First-principles data

DFT-r2SCAN run on CoLa2Si in R3m, neutral Si vacancy, 28 atoms per supercell finished: density of states N(E) averaged over approximately E_F ± 0.4 eV = 1.071 states/eV per atom